Simulation summary

Formula & Symmetry & System & Theory & Result \\
\hline
Fe2MoO6 & P-421m & - & r2SCAN+U & net magnetic moment 0.00 μB/atom \\
NaHgAs(210) slab & Pnma & - & r2SCAN & work function 4.35 eV \\
SbB2O3F3 & P1 & - & r2SCAN+rVV10 & formation energy -2.54 eV/atom \\
K2TaTcO5F & Cmmm & - & r2SCAN & volume 12.7 Å³/atom \\
berlinite (AlPO4) & P3121 & - & derived from diffusion Monte Carlo on cohesion (with LDA's fixed nodes) and from the RPA on formation and cohesion (on r2SCAN's orbitals) & shortfall of the RPA's cohesive energy 0.31 eV per atom \\
K3CoTa4Si2O17 & C2/m & - & r2SCAN & formation energy -2.77 eV/atom \\
BaRhO3 & Pnma & - & PBEsol & calculated band gap 0.00 eV \\
Pb2Au4O8(O2) & C2/m & - & r2SCAN+rVV10 & density 8.08 g/cm³; cohesive energy 3.55 eV/atom \\
Fe3Sb2O7Br & R3m & - & r2SCAN+U+rVV10 & shear modulus 28 GPa; Young's modulus 71 GPa \\
ZrPdB & P-3m1 & - & r2SCAN & net magnetic moment 0.00 μB/atom \\
RuWO4N & C2 & - & r2SCAN+rVV10 & calculated band gap 0.59 eV \\
TiVNi4Zn2Sb4 & P-42m & - & r2SCAN & net magnetic moment 0.00 μB/atom \\
Ba2NiGe2P5 & P-1 & - & r2SCAN & density 4.45 g/cm³; energy above competing phases 80 meV/atom; cohesive energy 3.99 eV/atom; states at Fermi level 0.25 per eV per atom \\
CaNbO3(0001) slab & R3c & - & r2SCAN & surface energy 1.00 J/m2 \\
Mn4CN & P-6m2 & double counting: fixed, bands: pbesol, kelvin: 600 & PBEsol+DMFT at 600 K with a fixed double counting, paramagnetic & paramagnet's gap by DMFT 0.0 eV; paramagnet's largest lasting local moment along one axis by DMFT 2.90 μB; largest instantaneous local moment along one axis by DMFT 3.32 μB \\
Mg2Ga2O3 & C2/m & - & r2SCAN & volume 11.6 Å³/atom \\
Hf2GaN & P63/mmc & - & r2SCAN & formation energy -1.22 eV/atom \\
Fe5B2S & I4/mcm & - & r2SCAN & net magnetic moment 1.49 μB/atom \\
MgV2Se3 & P63/mmc & - & r2SCAN+DMFT at 600 K, paramagnetic & largest instantaneous local moment along one axis by DMFT 3.04 μB; paramagnet's largest lasting local moment along one axis by DMFT 2.92 μB; gap of the paramagnet by DMFT 1.5 eV \\
Y2Nb2O7 & Fd-3m & - & r2SCAN & net magnetic moment 0.00 μB/atom \\
Co13Pt3 & R3m & - & r2SCAN & density 11.93 g/cm³; energy above competing phases 34 meV/atom; cohesive energy 4.96 eV/atom; states at Fermi level 0.66 per eV per atom \\
SrSi8(0001) slab & P-3m1 & - & r2SCAN & ionization energy 2.29 eV \\
FeScGaAlN4 & Pc & - & r2SCAN & net magnetic moment 0.00 μB/atom \\
Li2CuFeO4 & P2/c & - & r2SCAN+U & density 4.54 g/cm³; energy above competing phases 81 meV/atom \\